r²SCAN run on interstitial H near the interface of nitrided SiO2 on the polar faces of 4H-SiC, 4.9 Å into the 4H-SiC from interface 1, the Si face, (0001), of 4H-SiC against nitrided SiO2, bonded to 1 C + 1 Si at charge +1, bonded to 4 Si at charge -1 (remark: one site in one model; shallow levels aren't counted; its depth differs with its charge) finished: stable charge state q at EF = EV (4H-SiC) = 1 e, stable charge state at the CBM of 4H-SiC = -1 e